DFT results

With DFT (LDA), we obtain for Ge3Sn in R3m a V/N of 25 Å³/atom.
With DFT-PBEsol, we obtain for CrFeB8 in No. 10 a V/N of 7 Å³/atom.